Simulation summary

* monoclinic ordered Ge0.125Si0.875 in Pm, #6: PET-OMAD-S (machine-learned potential) bulk modulus B 83 GPa
* monoclinic LiCo2GaO4 in C2/m, #12, under biaxial strain of +2% in the (001) plane: r²SCAN strain-induced change in total energy 6.190 meV atom⁻¹, average in-plane normal stress (+ tensile, − compressive) 4.595 GPa
* orthorhombic ZrMoPBr in Pmm2, #25, at the lattice parameters of ZrMoPI: r²SCAN electronic density of states near the Fermi level (within about 0.2 eV) 0.329 states/eV per atom, mean magnitude of the group velocity on the Fermi surface 4.427 10⁵ m/s
* monoclinic Na3Y3Se5S in Cm, #8, at 2 GPa: r²SCAN average volume per atom 24.0 Å³ per atom
* rhombohedral AlBN2 in R3m, #160: PET-OMat-S (machine-learned potential) average volume per atom 8.3 Å³ per atom
* monoclinic AgCu2Sn in Pm, #6, +3.6% strain along [001], no Poisson relaxation: r²SCAN (remark: doubtful) strain-induced change in total energy 5.988 meV atom⁻¹
* LuSi2TaO8 in I-4m2: MACE-MPA-0 (machine-learned potential) heat of formation -3.16 eV/atom
* rhombohedral GaBP2 in R3m, #160, +0.5% strain applied along the [0001] axis: rSCAN strain-induced change in total energy 0.326 meV atom⁻¹, uniaxial stress (tension positive) 1.343 GPa
* H2FeO2, sheet, -1% biaxial strain in its plane: r²SCAN total magnetic moment per atom 0.80 Bohr magnetons per atom
* CsCl-type SiRu in Pm-3m, #221, at the lattice parameters of AlRu: PBE (remark: without LO-TO splitting) maximum zone-center phonon frequency (no LO-TO splitting) 160 cm⁻¹
* AgIn in C2/m, +1.5% biaxial strain in the (001) plane: r2SCAN+SOC (remark: doubtful) strain-induced change in total energy 2.602 meV atom⁻¹
* monoclinic Al4Te2SeS in Pm, #6, under biaxial strain of +0.5% in the (100) plane: PBE hole conductivity effective mass (directional harmonic mean) 1.466 mₑ, strain-induced change in total energy 0.196 meV atom⁻¹, average in-plane normal stress (+ tensile, − compressive) 0.236 GPa